First-principles data

formula  symmetry  system  method  computed smallest valence-to-conduction band gap at the same k-point [eV]
half-Heusler PtSbSc  F-43m, No. 216  (110) plane strained biaxially by -1%  HSE  1.336